Simulation summary

Calculations on orthorhombic Sr4AuZn3 (space group Pmm2) (under biaxial strain of -2% in the (001) plane) with DFT (r2SCAN) yield an average DOS within approximately ±0.2 eV of the Fermi level of 0.724 states/eV per atom and a mean in-plane stress σ_∥ (positive = tensile) of -0.829 GPa.

With hybrid DFT (HSE06), we obtain for Zr2Si (space group I4/mcm) (-2.4% uniaxial strain along [110]) an average DOS within approximately ±0.2 eV of the Fermi level of 0.299 states/eV per atom.

Calculations on monoclinic CoNiSn2 (space group P2_1/m) with DFT (LDA) yield an average DOS within approximately ±0.2 eV of the Fermi level of 0.659 states/eV per atom.

Calculations on orthorhombic Ni2Ru3 (space group Immm) with MVS yield an average DOS within approximately ±0.2 eV of the Fermi level of 1.349 states/eV per atom.

Calculations on monoclinic Ni2AuAgPb4 (space group P2/m) (lattice fixed to that of Ni2AuAgSn4) with BEEF-vdW yield an average DOS within approximately ±0.2 eV of the Fermi level of 0.487 states/eV per atom.

With DFT (LDA), we obtain for trigonal PtAg2CuAl4 (space group P3m1) an average DOS within approximately ±0.2 eV of the Fermi level of 0.183 states/eV per atom.

Calculations on Cu2PtAl3 (space group P4/mmm) with DFT (LDA) yield an average DOS within approximately ±0.2 eV of the Fermi level of 0.249 states/eV per atom.

Calculations on monoclinic Cr2Pd3Pt5 (space group Pm) (FM spin arrangement) with DFT (r2SCAN) yield an average DOS within approximately ±0.2 eV of the Fermi level of 1.187 states/eV per atom, a spin polarisation of the electronic states near the Fermi level of 50.29 % and a largest single-site spin moment (m_max) of 3.327 Bohr magnetons.